Q: What does N12 give for Ga_Co (next to 12 Co) in AlCo7 in Fm-3m (1 in every 28 substituted) (remark: doubtful: it includes the strain energy of another functional's geometry)?
A: The ΔE_sub is -0.82 eV.

Task: estimate the LDA result for vanadium incorporated on the manganese sublattice in MnPtSe4 in C2/m (1 in every 6 substituted) (remark: not the ground state; doubtful: it includes the strain energy of another functional's geometry).
Answer: ΔE_sub -0.59 eV

Q: What does GGA-PBEsol give for Ti substituting for In (site 1 of 2) in InSb-IV in Cmcm (1 in 12)?
A: The ΔE_sub is 0.17 eV.

Q: What does r²SCAN give for Cu_Ge (site 1 of 2) in Ge2IrPd3Si2 in Pm (1 in every 8 substituted)?
A: The ΔE_sub is 0.86 eV.

Q: What does PET-OMat-S (machine-learned potential) give for Cu_Ti in L12 Rh3Ti (1 in every 8 substituted)?
A: The ΔE_sub is 3.10 eV.

Task: estimate the r²SCAN result for Sn substituting for In in In2Al3P5 in C2 (1 in 6).
Answer: ΔE_sub 1.71 eV

Q: What does LDA give for Pb_In (site 2 of 3) in Al3AsIn3P5 in P1 (1 in every 6 substituted) (remark: doubtful: it includes the strain energy of another functional's geometry)?
A: The ΔE_sub is 1.41 eV.

Q: What does GGA-PBEsol give for Ni substituting for Cu in Ta4CuGa in I422 (1 in 4)?
A: The ΔE_sub is -0.64 eV.

Q: What does r²SCAN give for N_O in AgAlO4Zn2 in I-42m (1 in every 20 substituted)?
A: The ΔE_sub is 4.31 eV.

Task: estimate the PET-OMAD-S (machine-learned potential) result for Ge_Ti in Si2Ti in P3212 (1 in every 9 substituted).
Answer: ΔE_sub 3.77 eV

Task: estimate the HSE result for Hf substituting for Sr in SrPdZnGa in R3m (1 in 8).
Answer: ΔE_sub 1.74 eV

Task: estimate the HSE result for Pt_Pd (4-fold site) in AgLa2P4Pd3 in C222 (1 in every 9 substituted).
Answer: ΔE_sub 0.14 eV

Task: estimate the LDA result for Se_Te (5-fold site) in beta-ITe (1 in every 12 substituted) (remark: doubtful: it includes the strain energy of another functional's geometry).
Answer: ΔE_sub 0.15 eV

Q: What does HSE give for Ni_Fe in Al6Fe in Cmcm (1 in every 4 substituted)?
A: The ΔE_sub is -0.86 eV.

Q: What does LDA give for In_Mg in LaMgY in I4mm (1 in every 9 substituted) (remark: doubtful: it includes the strain energy of another functional's geometry)?
A: The ΔE_sub is -0.95 eV.

Task: estimate the PET-OMat-S (machine-learned potential) result for Ga_Ge in hexagonal CoGeMn (1 in every 12 substituted).
Answer: ΔE_sub 0.09 eV

Q: What does HSE give for Fe substituting for Ir in ScHfIr2 in P4/mmm (1 in 16)?
A: The ΔE_sub is 2.39 eV.

Q: What does r2SCAN-L give for Pb_Bi in BiPtSe in P213 (1 in every 8 substituted) (remark: doubtful: it includes the strain energy of another functional's geometry)?
A: The ΔE_sub is -0.16 eV.

Q: What does PET-OMat-S (machine-learned potential) give for Cr substituting for Ti in ZrTi2Pt9 in P4/mmm (1 in 4)?
A: The ΔE_sub is 2.31 eV.

Task: estimate the HSE result for Sn substituting for In (site 1 of 7) in In7As2Sb5 in P1 (1 in 14) (remark: doubtful).
Answer: ΔE_sub 0.93 eV

Q: What does MS-B86bl give for P_Te (site 1 of 3) in Hg6SSe2Te3 in P1 (1 in every 9 substituted) (remark: doubtful: it includes the strain energy of another functional's geometry)?
A: The ΔE_sub is 1.09 eV.

Task: estimate the GGA-PBEsol result for Si_As (site 4 of 4) in Al2AsP in P1 (1 in every 8 substituted) (remark: doubtful: it relaxed to a cell whose proportions differ from the given one's by over 8%).
Answer: ΔE_sub 1.98 eV

Task: estimate the LDA result for Hf substituting for V (next to 3 Ge and 7 Si) in V2Mo2Ge3Si5 in Amm2 (1 in 6) (remark: doubtful: it includes the strain energy of another functional's geometry).
Answer: ΔE_sub 0.33 eV

Task: estimate the SevenNet-0 (machine-learned potential) result for Pb_Mg in Mg2Pd5Y in I4/mmm (1 in every 8 substituted).
Answer: ΔE_sub 1.27 eV

Q: What does HSE give for Pt_Ni in IrNbNiZn in I-4m2 (1 in every 8 substituted) (remark: doubtful: it includes the strain energy of another functional's geometry)?
A: The ΔE_sub is -0.81 eV.

Q: What does HSE give for Sn_W in P2W in C2/m (1 in every 12 substituted) (remark: doubtful: it includes the strain energy of another functional's geometry)?
A: The ΔE_sub is 4.50 eV.

Q: What does PET-OMat-S (machine-learned potential) give for Cr_Co in CoTa2 in I4/mcm (1 in every 8 substituted)?
A: The ΔE_sub is 1.50 eV.

Q: What does r²SCAN give for Nb substituting for Mg in Mg2PN3 in Cmc21 (1 in 12)?
A: The ΔE_sub is 3.82 eV.

Q: What does r2SCAN+D3(BJ)-ATM give for In_Ge (site 2 of 2) in Ge5La8Pt in I-4 (1 in every 10 substituted)?
A: The ΔE_sub is 1.39 eV.

Q: What does r²SCAN give for Zn_Ga in GaGe7Zr4 in C2 (1 in every 4 substituted)?
A: The ΔE_sub is 0.41 eV.

Task: estimate the r2SCAN+D3(BJ)-ATM+SOC result for Hf_Ru in B2 RuTi (1 in every 16 substituted) (remark: doubtful: it includes the strain energy of another functional's geometry).
Answer: ΔE_sub 3.01 eV

Q: What does GGA-PBEsol give for Mn_Fe in FeLaO6SnSr in Pc (1 in every 4 substituted) (remark: not the ground state)?
A: The ΔE_sub is -1.10 eV.